Calculated properties

Crystal, Symmetry, Case, Functional, Remark, Result
Sc₃C₂Sb, "P6₃/mmc, hexagonal", "neutral Sc vacancy (VSc) (3-fold site), 36-atom supercell, referenced to the pure elements", HSE, doubtful: it includes the strain energy of another functional's geometry, formation energy 6.84 eV
SrAuN, P4/nmm, -, r²SCAN, -, calculated energy gap 0.00 eV
InTi₄SbN₂, "P6̄m2, hexagonal", "neutral native N interstitial (Nᵢ), periodic cell with 32 atoms", HSE, -, DOS within ~0.4 eV of EF 0.404 states/eV per atom
AuAg₄MgCa, "I4̄m2, tetragonal", -, HSE12s, -, calculated energy gap 0.00 eV
AlNaPo₂, "I4/mcm, tetragonal", -, GGA-PBEsol, without LO-TO splitting, top zone-centre optical mode 298 cm⁻¹
ZnIr₄Fe, -, "(110)-oriented film, around 8 angstroms thick, outermost iron swapped out for cobalt", BEEF-vdW, -, calculated energy gap 0.00 eV
WTi₄Ge₃(1 0 1) surface, "I4/mcm, tetragonal", 4.5 Å thick layer, r²SCAN, -, DOS within ~0.2 eV of EF 0.882 states/eV per atom
BaMg2FeH8, P-3m1, "(10-10) surface, 7.8 Å film", r²SCAN, -, ionization energy 3.98 eV
LaSrTeSe, "R3m, rhombohedral", "neutral Se antisite on the Te site (SeTe), 28-atom supercell, referenced to the pure elements", r²SCAN+D3(BJ)-ATM, -, formation energy -0.68 eV
V₃SeS₃, "Cm, monoclinic", -, r²SCAN, -, V/N 17.2 Å³ per atom
Co₂CrGe, "Cmmm, orthorhombic", -, N12, -, magnetization M 1.00 μB/atom
Au₅Sc(101̄0) surface, "P6̄2m, hexagonal", 17.3 Å thick layer, r²SCAN, -, electron work function 4.66 eV